{"formula": "monoclinic HfO2", "sg": "P21/c", "case": "N on O's site next to Sc on Hf's site, charge +1, spin 1/2, on the O site with 3 Hf at a mean 2.08 Å, about C1 symmetry, nucleus: O with 1 N at 1.39 Å, 2 Hf at 2.25 to 2.26 Å and 1 Sc at 2.26 Å, 1.39 Å from the atom with the most spin", "xc": "PBEsol on HSE06 geometries", "isotropic part of the ¹⁷O hyperfine tensor [MHz]": -5.88, "uniaxial hyperfine constant b of the oxygen-17 nucleus (A∥ = a + 2b) [MHz]": -22.1, "oxygen-17 quadrupole coupling constant (QCC) [MHz]": -10.8, "spin density integrated over the atom's Voronoi cell [electrons]": 0.128}
{"formula": "m-ZrO₂", "case": "vacancy-Nb pair (V_O–Nb_Zr), charge +2, spin 1/2, on the O site with 3 Zr at a mean 2.09 Å, about C1 symmetry, nucleus: O with 2 Zr at 2.04 to 2.15 Å and 1 Nb at 2.10 Å, 2.1 Å from the atom with the most spin", "xc": "r2SCAN on HSE06 geometries", "remark": "in a test radical the isotropic part was over 25% off the all-electron value", "isotropic part of the ¹⁷O hyperfine tensor [MHz]": -0.13, "uniaxial hyperfine constant b of the oxygen-17 nucleus (A∥ = a + 2b) [MHz]": -3.71}